First-principles data

| compound | symmetry | system | method | EA [eV] | measured |
|---|---|---|---|---|---|
| beta-trisilicon tetranitride(0001) surface | - | t_film = 7.3 Å | WC | 4.0 | Si3N4 (amorphous): electron affinity = 2.1 eV |
| orthorhombic magnesium silicon nitride(010) surface | Pna21, #33 | t_film = 16.2 Å | DFT-PBE | 2.5 | - |
| diantimony triselenide | Pnma, #62 | freestanding sheet, 1 monolayer | r2SCAN+rVV10 | 4.3 | Sb2Se3 (Pnma): electron affinity = 4.15 eV |
| MgCdSTe | R3m | (11-20) surface, 4.3 Å film | hybrid DFT (HSE06) | 3.1 | - |
| hafnium zirconate(010) surface | P21/m, #11 | t_film = 7.1 Å | DFT-PBEsol | 2.3 | - |
| B1 lead monosulfide(001) surface | - | t_film = 8.8 Å | HSE06@PBE | 3.3 | PbS (Fm-3m): electron affinity = 4.6 eV (300 K) |
| Zn5SSe3Te(010) surface | Imm2, #44 | t_film = 8.0 Å | DFT-PBEsol | 3.8 | - |
| Ga3PAs2(010) surface | Imm2, #44 | t_film = 17.8 Å | DFT (r2SCAN) | 4.0 | - |